Computed values

| crystal | symmetry | system | theory | remark | result |
|---|---|---|---|---|---|
| amorphous In-Ga-Zn-O (In:Ga:Zn = 3:1:2) | - | H that isn't a hydroxyl's at an O vacancy holding one H (charge 0; with one electron trapped on metals) | LAK on r2SCAN geometries | not checked against measurements; a learned potential made the glass; such forms are almost never the stable ones; most sites may ionize in a larger cell | average isotropic ¹H HFCC for 7 sites 76 MHz; lowest isotropic hyperfine constant of ¹H across 7 sites 21 MHz; highest ¹H isotropic hyperfine coupling A<sub>iso</sub> among 7 sites 114 MHz; standard deviation (1σ) of the ¹H isotropic hyperfine coupling constant over 7 sites 33 MHz |
| amorphous oxide of In and Zn in the atomic ratio 1:3 | - | O atom (neighbours Zn at 1.93 Å (which has 4 O), Zn at 2.03 Å (4 O), Zn at 2.11 Å (4 O), In at 2.15 Å (5 O); 2.37 Å from the defect) at an O vacancy with one H 3.5 Å away (charge -1; as H on metal; the missing O was bonded to 1 In and 3 Zn; the metals nearest to the vacant site are Zn at 1.5 Å, Zn at 2.0 Å, Zn at 2.1 Å, In at 2.1 Å and In at 3.5 Å) | HSE06 ΔSCF on r2SCAN geometries | not checked against measurements; a learned potential made the glass; it may ionize in a larger cell; metals trap two of the electrons, and in HSE06 such forms are almost never as stable as charge +1; without the cell's charged background, about 0.2 eV higher per unit of positive charge | O 1s core-level binding energy shift relative to the O average in the defect-free film -0.32 eV |
| Al(N(CH3)2)3 adsorbed on Al-terminated RuAl(100) precovered with 1.9 dmbd per nm² | - | 1.61 nm² cell, dmbd: 2,3-dimethylbutadiene | rev-vdW-DF2 | - | total net Bader charge summed over the adsorbate atoms -0.02 e; work function change upon adsorption, ΔΦ 0.01 eV; highest unscaled harmonic adsorbate frequency ω<sub>max</sub> 3010 cm⁻¹ |
| gas-phase reaction CH2CCHNH2 → CH2CCNH + H2 | - | - | rev-vdW-DF2//PBE0-D3(BJ) | not checked against measurements | ΔH<sub>rxn</sub> at 298 K 114.2 kJ mol⁻¹ |
| regular aluminum-oxygen bond near the interface of amorphous Al<sub>2</sub>O<sub>3</sub> on amorphous SiO<sub>2</sub> | - | 0.1 Å into the amorphous Al2O3 from interface 2, total charge 0, reaction: Al-O + H2 → Al-H + H-O | HSE06 | one path at one site in one model; the bonds that change differ from those named; not checked against measurements | ΔE = E<sub>final</sub> − E<sub>initial</sub> 0.69 eV |
| (2×1)-reconstructed Si(100) surface with one Si–OH and one Si–H per dimer, all Si–OH on the same side of the row | - | surface O atom (bonded to H and Si, and to Si of the adsorbate; donating an H bond to O; level with the adsorbate-free surface's top heavy atom) beside intact adsorbed SiCl2, coverage 0.85 per nm² | HSE06 ΔSCF on r2SCAN+rVV10 geometries | its lab check passed, but had no case like this; the surface is metastable, as it has a lower form; at best metastable, as a reacted form is lower | O 1s core ionization energy (relative to the vacuum level of the surface with no adsorbate, calibrated using one experimental peak) 537.68 eV |
| TiN(111), with a full layer of NH in the places of the next N | - | reaction N-H* + MgCp2 → N-Mg(C5H5)* + CpH (first ligand exchange), 0.93 nm² cell | RPBE//r2SCAN+rVV10 | r2SCAN+rVV10 missed its lab check on barriers | activation barrier, largest rise from a minimum to a saddle 1.28 eV; transition state energy with respect to the isolated reactants 1.59 eV; E<sub>a</sub>,rev (largest minimum-to-saddle rise) 1.24 eV; overall reaction barrier, maximum energy rise from any state to a subsequent state, including product desorption 1.59 eV |
| GeTe | R3m, No. 160 | polar rhombohedral structure, in biaxial tension in (11-20), equal strains in the plane, free along its normal | r²SCAN | - | average in-plane true stress at 0.8% biaxial strain 0.55 GPa; average in-plane true stress at 2% biaxial strain 1.24 GPa; average in-plane true stress at 4% biaxial strain 2.13 GPa; average in-plane true stress at 6% biaxial strain 2.79 GPa |
| hydroxyl-covered (0001) face of alpha-Al<sub>2</sub>O<sub>3</sub> with 15.3 bridged OH groups/nm² | - | band of the antisymmetric Si-C stretch of CH3 bonded to Si (mixed with the Al-O stretch of OH bonded to two Al; rock of CH3 bonded to Si; 2 modes per cell) at the reacting site before the step O-SiMe3* + ZnEt2 → O-ZnEt* + SiMe3Et (earlier: SiMe3(NMe2) binds at O-H and loses NMe2 as HNMe2), 1.4 nm² cell | r2SCAN+rVV10 | such values missed their lab check in r2SCAN+rVV10 | lower end of the band's harmonic frequency range 660 cm⁻¹; highest harmonic frequency in the band 667 cm⁻¹ |
| NH<sub>2</sub> adlayer on the Al/Cu-terminated (001) surface of η2-CuAl (axis setting b < c < a) | - | 1.23 nm² cell | optB88-vdW//rev-vdW-DF2 | not checked against measurements; at best metastable in rev-vdW-DF2; may be far too high, as forms that rebuild the surface were set aside | average formation energy per adsorbed species at 12.2 per square nanometre, relative to NH<sub>3</sub> and H<sub>2</sub> in the gas phase -0.55 eV |
| amorphous Ga-Zn oxide (Ga:Zn = 1:2) | - | O atom (neighbours Ga at 1.83 Å (which has 4 O), Zn at 1.92 Å (4 O), Zn at 1.98 Å (5 O), Zn at 2.47 Å (5 O)), defect-free, quenched sample 4, 1 eV broadening, energy scale calibrated to ZnO's measured peak | r2SCAN with half a core hole | such values missed their lab check; a learned potential made the glass | O K-edge absorption threshold (taken at a cross-section of 0.25 Mb) 532.47 eV; normalized first moment of the O K-edge XAS spectrum over 528–548 eV 539.12 eV; O K-edge XAS peak position (1st of 3 peaks) 535.4 eV; photon energy of O K-edge absorption peak 2 of 3 537.7 eV; O K-edge XAS peak energy E<sub>peak</sub> (3rd of 3) 544.4 eV |
| TaC | Fm-3m | Ga on Ta's site | optB86b-vdW on r2SCAN geometries | not checked against measurements | defect formation energy of dissolved Ga, chemical potentials fixed by bulk Ga and bulk Ta 3.88 eV |
| Ru(0001) with one hcp-bound O atom per four top-layer Ru atoms (2×2 periodicity) | - | surface Ru atom (bonded to O and 9 Ru, and to 2 C of the adsorbate; 1.1 Å below the adsorbate-free surface's top heavy atom) beside intact adsorbed C2H2, coverage 0.99 per nm² | r2SCAN ΔSCF on r2SCAN+rVV10 geometries | - | Ru 3d5/2 binding energy (referenced to the Fermi level, calibrated to one measured line) 280.30 eV; ΔBE(Ru 3d5/2) vs. the substrate peak 0.31 eV; Ru 3d5/2 initial-state shift vs. the substrate line 0.26 eV; core-hole screening contribution to the Ru 3d5/2 BE shift relative to the substrate signal 0.05 eV |
| amorphous HfO<sub>2</sub> with a surface OH density of 6.7 nm⁻² | - | Cl atom (bonded to Sn; accepting an H bond from O; one of 3 alike) of intact adsorbed SnCl4, coverage 0.84 per nm² | PBEsol ΔSCF on r2SCAN+rVV10 geometries | not checked against measurements; one small patch, and a learned potential made the glass | ΔBE(Cl 2p3/2) vs. Cl bonded to Sn in SnCl<sub>4</sub>(g) -3.11 eV |
| amorphous oxide of In and Ga in the atomic ratio 1:2 | - | Ga atom (bonded to 6 O; to 5 O without the defect; 2.91 Å from the defect) at interstitial H (charge -1; as a hydroxyl; nearest metals In at 2.5 Å, In at 2.5 Å, In at 2.5 Å, Ga at 2.9 Å and Ga at 3.1 Å) | LAK on r2SCAN geometries | such values missed their lab check; a learned potential made the glass; metals trap two of the electrons, and in HSE06 such forms are almost never as stable as charge +1; includes a lasting rearrangement of the glass; the sign means little, as η is near 1 | NQCC C_Q for Ga-71 -12.6 MHz |
| WF6 adsorbed on Si-terminated tetragonal WSi2(112) precovered with 18.5 W per nm² | - | 1.24 nm² cell | optB88-vdW//rev-vdW-DF2 | the same calculation in rev-vdW-DF2 missed its lab check on clean surfaces; an adsorbed state may be short-lived; it may split as it lands; the layer is metastable | adsorption energy ΔE<sub>ads</sub> (exothermic negative) -4.68 eV |
| a-MgAl<sub>2</sub>O<sub>4</sub> | - | reaction Mg-O + HF → Mg-F + H-O of one molecule with one Mg-O bond, at one 1.96 Å bond picked for a low transition state, with the attacked Mg bonded to 5 O, and the leaving O to 2 Al and 1 Mg at angles of 109° and 133° to the bond, in the product | r2SCAN+rVV10 | a learned potential made the glass; other bonds change too; the attacked bond doesn't fully break | q<sub>Bader</sub>(attacked Mg) 1.70 e; Bader charge q(O) of the leaving atom -1.52 e; Bader effective charge of the F atom originating from the molecule -0.89 e; transferred-H Bader charge 0.66 e |
| amorphous InGaZnO<sub>4</sub> | - | Zn atom (neighbours O at 1.83, 1.86 and 1.91 Å; nearest metal Ga at 2.94 Å; 2.4 Å from the defect) at an O vacancy (charge +2; the missing O was bonded to 4 Zn; nearest metals Zn at 2.3 Å, Zn at 2.4 Å, Zn at 2.4 Å, Zn at 3.3 Å and Zn at 3.4 Å) | LAK ΔSCF on r2SCAN geometries | not checked against measurements; a learned potential made the glass; without the cell's charged background, about 0.2 eV higher per unit of positive charge | Zn 2p core-level binding energy shift relative to the Zn average in the defect-free film 0.40 eV |
| rutile (TiO<sub>2</sub>) | - | complex of substitutional Mg on the Ti site and substitutional Mg on the Ti site (MgTi–MgTi), charge -1, spin 1/2, about C1 symmetry, nucleus: Ti with 6 O at 1.73 to 2.14 Å, 3.98 Å from the atom with the most spin | HSE06 | this charge is never the stable one | ⁴⁷Ti principal hyperfine coupling constant (smallest in magnitude) -0.59 MHz; intermediate-magnitude principal value of the ⁴⁷Ti hyperfine tensor -0.64 MHz; largest-magnitude principal value of the ⁴⁷Ti hyperfine tensor -1.33 MHz; core spin-polarisation contribution to the ⁴⁷Ti Fermi contact term -0.02 MHz |
| β-Si3N4(10-10) with 4.5 NH2 and 4.5 NH per nm² | - | band of the Si-N stretch of NH2 bonded to Si (2 modes per cell) at the reacting site after the step N-H* + Hf(NMe2)4 → N-Hf(NMe2)3* + HNMe2, 1.3 nm² cell | PBEsol | the product may have lower forms | avg. bond length (stretching bonds) 1.741 Å |
| InAl<sub>3</sub>P<sub>4</sub> | P-43m, No. 215 | substitutional Ca on the In site (CaIn), an ordered alloy | DD-RSH-CAM | - | d<sub>min</sub>(Ca–P), q = +1 2.69 Å; magnitude of the Ca displacement from its lattice site for defect charge +1 0.26 Å; d<sub>min</sub>(Ca–P), q = 0 2.68 Å; magnitude of the Ca displacement from its lattice site for defect charge 0 0.25 Å; d<sub>min</sub>(Ca–P), q = -1 2.66 Å; magnitude of the Ca displacement from its lattice site for defect charge -1 0.02 Å |
| MgO | Fm-3m, No. 225 | substitutional Tc on the Mg site (TcMg), net spin 3 μB at charge +2 and 2 μB at charge +1 | DD-r2SCAN | such values missed their lab check | vertical emission energy for radiative capture of an electron by the defect in charge state +2 3.36 eV; vertical defect-to-conduction-band transition energy, initial charge +1 5.88 eV; vertical optical emission energy, defect to valence band, charge +1 before capture 2.74 eV; vertical excitation energy from the VBM to the defect level, initial charge state +2 5.26 eV |
| monoclinic ZrO2 | P21/c | Nb on Zr's site next to Sr on Zr's site, in its lowest form at each charge | r²SCAN | the pair may not be bound; the supercell may bias an open shell's anisotropy; not checked against measurements | lowest of the three principal elastic dipole components, charge -3, Fermi level pinned to the VBM (positive = lattice dilation) 11.9 eV; elastic dipole P<sub>mid</sub> (intermediate eigenvalue, positive for outward expansion of the crystal), charge -3, E<sub>F</sub> = VBM 17.2 eV; elastic dipole tensor, max. principal value (q = -3, E<sub>F</sub> at VBM, > 0 for expansion) 28.4 eV |
| elementary step CH<sub>3</sub>CH<sub>2</sub>I* → C<sub>2</sub>H<sub>5</sub>* + I* on Mo(110) precovered with 2.3 cyclopentadienyl groups per nm² | - | 1.75 nm² cell | r2SCAN+rVV10//rev-vdW-DF2 | the same calculation in rev-vdW-DF2 missed its lab check on clean surfaces' barriers; the clean surface's cell may differ in width | E<sub>TS</sub>(covered) − E<sub>TS</sub>(clean), both relative to the gas phase 0.16 eV |